Crystal & System & Functional & Remark & Result \\
\hline
WSeTe & 2D sheet & HSE06@PBE & doubtful & electron affinity 3.7 eV \\
cubic vanadium carbide & at 15 GPa & DFT-LDA & without LO-TO splitting & highest zone-center phonon 622 cm⁻¹ \\